First-principles data

CdS (space group No. 12) by r²SCAN+rVV10 -> ρ_calc 4.64 g/cm³, atomisation energy per atom 2.94 eV atom⁻¹ [lab value: CdS (hexagonal, P63mc): density 4.82 g/cm³ (298 K); CdS (phase not stated): cohesive energy 132 kcal/mol (four-coordinate structure)]
AlIr5Ta4 (space group No. 10) by r2SCAN -> ρ_calc 18.39 g/cm³, atomisation energy per atom 7.80 eV atom⁻¹, density of states at the Fermi level 0.489 per eV per atom
GaNbSc2C2 (space group No. 194) by r2SCAN -> ρ_calc 5.22 g/cm³, energy relative to competing phases -1 meV per atom, atomisation energy per atom 6.17 eV atom⁻¹, density of states at the Fermi level 0.31 per eV per atom
BaSi2-type BaGe2 by PBEsol -> ρ_calc 5.42 g/cm³, energy relative to competing phases 12 meV per atom [lab value: density 5.14 g/cm³ (orthorhombic BaSi2 type)]
CoBi2O4 (space group No. 114) by r²SCAN+U -> ρ_calc 8.20 g/cm³, energy relative to competing phases 29 meV per atom
TaRe24Ga4 (space group I-43m) by r2SCAN -> ρ_calc 18.70 g/cm³, energy relative to competing phases 57 meV per atom, atomisation energy per atom 6.92 eV atom⁻¹, density of states at the Fermi level 0.55 per eV per atom
Al2CaSe4 (space group No. 82) by r²SCAN+rVV10 -> ρ_calc 3.76 g/cm³, energy relative to competing phases 50 meV per atom, atomisation energy per atom 4.28 eV atom⁻¹
CuMgO3H3 (space group No. 19) by r²SCAN+U+rVV10 -> ρ_calc 3.34 g/cm³, energy relative to competing phases 35 meV per atom
Ir7Ni (space group No. 225) by r2SCAN -> ρ_calc 20.95 g/cm³, energy relative to competing phases 19 meV per atom, atomisation energy per atom 6.80 eV atom⁻¹, density of states at the Fermi level 0.74 per eV per atom
TiCoGe (space group F-43m) by r2SCAN -> ρ_calc 6.70 g/cm³, energy relative to competing phases 112 meV per atom, atomisation energy per atom 4.87 eV atom⁻¹, density of states at the Fermi level 0.88 per eV per atom
Ga4CuNa3Si8O24 (space group No. 3) by r2SCAN -> ρ_calc 4.06 g/cm³, energy relative to competing phases 29 meV per atom, atomisation energy per atom 5.69 eV atom⁻¹
SnBa2S4 (space group No. 14) by r2SCAN -> ρ_calc 4.21 g/cm³, energy relative to competing phases -7 meV per atom, atomisation energy per atom 4.42 eV atom⁻¹ [lab value: density 4.09 g/cm³ (α, modified β-K2SO4 type)]
SnIn2HgP4 (space group No. 111) by PBEsol -> ρ_calc 5.54 g/cm³, energy relative to competing phases 41 meV per atom, density of states at the Fermi level 0.00 per eV per atom
IrCuTe2 (space group No. 166) by r²SCAN+rVV10 -> ρ_calc 10.03 g/cm³, energy relative to competing phases 123 meV per atom, atomisation energy per atom 4.32 eV atom⁻¹, density of states at the Fermi level 0.18 per eV per atom
AlZnPSe (space group No. 31) by r²SCAN+rVV10 -> ρ_calc 3.94 g/cm³, energy relative to competing phases 5 meV per atom, atomisation energy per atom 3.69 eV atom⁻¹
Sn2Sc4N3 (space group No. 164) by r2SCAN -> ρ_calc 5.56 g/cm³, energy relative to competing phases 108 meV per atom, atomisation energy per atom 5.61 eV atom⁻¹, density of states at the Fermi level 0.31 per eV per atom
Sn3TiF12 (space group No. 2) by r2SCAN -> ρ_calc 4.30 g/cm³, energy relative to competing phases 3 meV per atom, atomisation energy per atom 4.47 eV atom⁻¹
Al3IrNb2 (space group No. 194) by r2SCAN -> ρ_calc 8.22 g/cm³, energy relative to competing phases -38 meV per atom, atomisation energy per atom 5.83 eV atom⁻¹, density of states at the Fermi level 0.52 per eV per atom
Bi4Ag4O4S5 (space group No. 139) by r²SCAN+rVV10 -> ρ_calc 8.04 g/cm³, energy relative to competing phases 139 meV per atom, atomisation energy per atom 3.52 eV atom⁻¹, density of states at the Fermi level 0.37 per eV per atom
InPd7 (space group No. 225) by LDA -> ρ_calc 12.21 g/cm³, energy relative to competing phases 9 meV per atom, density of states at the Fermi level 1.35 per eV per atom
Tl2CuVSe4 (space group P2/c) by r²SCAN+rVV10 -> ρ_calc 6.74 g/cm³, atomisation energy per atom 3.67 eV atom⁻¹
AlIn2N3 (space group No. 36) by r²SCAN+rVV10 -> ρ_calc 6.12 g/cm³, energy relative to competing phases 8 meV per atom, atomisation energy per atom 4.56 eV atom⁻¹
Ba4PtCu3 (space group Amm2) by r2SCAN -> ρ_calc 6.10 g/cm³, energy relative to competing phases 76 meV per atom, atomisation energy per atom 3.42 eV atom⁻¹, density of states at the Fermi level 0.72 per eV per atom
Al2CuLiS4 (space group No. 7) by r2SCAN -> ρ_calc 2.76 g/cm³, energy relative to competing phases 8 meV per atom, atomisation energy per atom 4.27 eV atom⁻¹
Zn12As7Te2 (space group No. 8) by r2SCAN -> ρ_calc 5.65 g/cm³, energy relative to competing phases 29 meV per atom, atomisation energy per atom 2.27 eV atom⁻¹, density of states at the Fermi level 0.17 per eV per atom
Nb6Sc5CoO24 (space group No. 2) by r2SCAN -> ρ_calc 4.91 g/cm³, atomisation energy per atom 6.81 eV atom⁻¹
Al3Na3Sb4 (space group No. 220) by r²SCAN+rVV10 -> ρ_calc 4.21 g/cm³, energy relative to competing phases 140 meV per atom, atomisation energy per atom 2.83 eV atom⁻¹
V2Cu2O7 (space group No. 5) by r²SCAN+U+rVV10 -> ρ_calc 4.03 g/cm³, energy relative to competing phases 41 meV per atom [lab value: V2Cu2O7 (β (ziesite), C2/c): density 3.869 g/cm³ (calculated from X-ray cell)]
OsV4 (space group No. 131) by r2SCAN -> ρ_calc 9.72 g/cm³, energy relative to competing phases 64 meV per atom, atomisation energy per atom 5.66 eV atom⁻¹, density of states at the Fermi level 0.84 per eV per atom
BiBaTlTeO6 (space group No. 216) by r²SCAN+rVV10 -> ρ_calc 8.43 g/cm³, energy relative to competing phases 26 meV per atom, atomisation energy per atom 4.32 eV atom⁻¹
ReV7Ta7BiO40 (space group No. 8) by r²SCANh -> ρ_calc 4.83 g/cm³
PdNi3Si4 (space group No. 11) by r2SCAN -> ρ_calc 6.48 g/cm³, energy relative to competing phases 31 meV per atom, atomisation energy per atom 5.04 eV atom⁻¹, density of states at the Fermi level 0.27 per eV per atom